First-principles data

When LaRhH6 (R-3m) is calculated with r2SCAN, the calculated lowest direct bandgap is 2.710 eV. When NaAgZnSnS4 (I-4) (+3% biaxial strain in the (100) plane, other dimensions held) is calculated with DD-r2SCANH, the calculated lowest direct bandgap is 2.278 eV.